Crystal, Symmetry, Case, Method, Remark, Result, experiment
BiGa2S4, "P4/nnc, tetragonal", -, "derived from AMSET without the carriers' screening of phonons (r2SCAN's bands fitted to HSE06's, with spin-orbit coupling), and from the phonons' Boltzmann equation (r2SCAN+rVV10)", -, maximum n-type thermoelectric figure of merit at 600 K (κ_L scaled from 300 K) 0.0307, -
CeCoZn2, "Cmcm, orthorhombic", -, DFT (r2SCAN), the magnetic order is undecided, largest atom-resolved magnetic moment 0.31 Bohr magnetons; μ_0M_s 0.00 T; abs((N_↑ − N_↓)/(N_↑ + N_↓)) at E_F 9 %; energy of the lowest non-ferromagnetic order relative to the ferromagnetic state 0.0 meV per magnetic atom, -
Zn5TeSe4, "I-4, tetragonal", temperature: 300, DFT (r2SCAN), -, "lattice contribution to the thermal conductivity at room temperature, maximized over direction (Boltzmann equation, r2SCAN functional) 12.84 W/m·K; isotopically pure average lattice thermal conductivity at room temperature (r2SCAN, BTE) 13.06 W/m·K; four-phonon scattering fraction for heat-carrying modes at room temperature from the Boltzmann transport equation with r2SCAN 14.1 %; MFP below which phonons contribute 50% of κ_lat at room temperature (r²SCAN, BTE) 154.9 nm; r2SCAN phonon thermal conductivity in the a direction at room temperature from Boltzmann transport theory 12.84 W/m·K; lattice thermal conductivity along the b axis at room temperature (BTE, r2SCAN) 12.84 W/m·K", -
BaHo2PdO5, "P4/mbm, tetragonal", -, a thermal average over PBEsol's bands (fitted to HSE06's), -, electron conductivity effective mass (HSE06) 2.872 m0, -
Ho3CoO6, "R-3, rhombohedral", temperature: 300, Boltzmann equation in the hybrid HSE06, -, "HSE06 lattice thermal conductivity κ_lat at room temperature, averaged over x, y and z 11.1 W/m·K; κ_L along the lowest-κ direction at room temperature (HSE06, BTE) 8.97 W/m·K; κ_L anisotropy (max/min) at room temperature from the HSE06 phonon BTE 1.36; avg. phonon linewidth/frequency (300 K, BTE, HSE06) 1.32 %; off-diagonal share of the lattice thermal conductivity at room temperature in an HSE06 BTE calculation 2.65 %", -
Sc4Al4O11, "P1, triclinic", -, phonons at Γ and the response to a field (r2SCAN), -, static relative permittivity supplied to AMSET 19.3; effective polar optical phonon energy ħω_po 79 meV, -
Li2GeO3, Cmc21, element: Li, "r2SCAN, harmonic", -, r2SCAN rms vibrational amplitude of Li per Cartesian direction at 298 K 0.108 Å, -
TiSb2(211) slab, "I4/mcm, tetragonal", -, DFT (r2SCAN), -, E_vac − E_F 4.42 eV, -
TlTmTe2, "R-3m, rhombohedral", -, DFT (r2SCAN), -, "lattice contribution to the thermal conductivity at room temperature, maximized over direction (Boltzmann equation, r2SCAN functional) 1.05 W/m·K", -
HoCo2Si2, "I4/mmm, tetragonal", -, r2SCAN+rVV10, -, volume per atom 14.1 Å³ per atom, -
Ca2Zn3Al6, P-62m, -, DFT (r2SCAN), -, volume per atom 19.6 Å³ per atom, -
CaSn(BO3)2, "R-3, rhombohedral", -, r2SCANh, -, calculated minimum direct band gap 6.14 eV; calculated band-gap energy (incl. SOC) 5.76 eV; density ρ 4.20 g/cm^3; energy relative to the most stable decomposition products -16 meV atom⁻¹, "density = 4.22 g/cm³ (nordenskiöldine, dolomite type, calculated from X-ray cell)"
Mg3ReH7, "P6_3/mmc, hexagonal", -, DFT (r2SCAN), -, volume per atom 9.7 Å³ per atom, -
HfNbC2, "R-3m, rhombohedral", -, DFT (r2SCAN), -, modulus of rigidity 208 GPa; E 501 GPa, -
BaZr6O13, "P-1, triclinic", -, r2SCANh, -, calculated band gap 5.33 eV, -
Ho2O2(SO4), "C2/c, monoclinic", "element: O, site: O3", the Bethe-Salpeter equation for an X-ray absorption spectrum (on r2SCAN's bands), at one of O's 3 sites, Bethe–Salpeter O 1s photoabsorption cross section at the lowest-energy peak 1.87 Mb, -